Simulation summary

| Formula | Space group | System | Method | Remark | Result |
|---|---|---|---|---|---|
| Al3PdSr | - | film with its surfaces parallel to the (100) planes, roughly 13 Å in thickness, outermost Al sites occupied by Sn | r²SCAN | - | vacuum work function 3.87 eV |
| tetragonal MoW8 (110) | I4/mmm, tetragonal | 20.0 Å slab | rev-vdW-DF2 | - | vacuum work function 5.07 eV |
| MnRuIrGe | F-43m | (110) surface, 6.3 Å film | HSE | - | vacuum work function 4.41 eV |
| rhombohedral BaF6Ti (11-20) | R-3m, rhombohedral | 11.1 Å slab | HSE | - | VBM depth below vacuum 10.61 eV |
| orthorhombic Mo8TaTi3 (001) | Immm, orthorhombic | 9.5 Å slab | r²SCAN | - | vacuum work function 4.09 eV |
| monoclinic MgN6Sc5 | C2/m, monoclinic | - | GGA-PBEsol | - | density of states within about 0.4 eV of the Fermi energy 0.353 states/eV per atom; isotropic shear modulus μ (Hill approximation) 134.3 GPa; E_VRH 328.3 GPa; Poisson's ratio (Hill) 0.222; vL (polycrystal) 9.502 km/s; transverse wave speed cT in a polycrystalline solid 5.680 km/s |
| monoclinic Pt7Rh3 (100) | C2/m, monoclinic | 13.7 Å slab | SOGGA | doubtful: it includes the strain energy of another functional's geometry | surface energy γ 2.63 J/m² |
| YTlSSe | P63mc | (11-20) surface, 8.0 Å film | HSE | - | calculated electronic band gap 2.74 eV |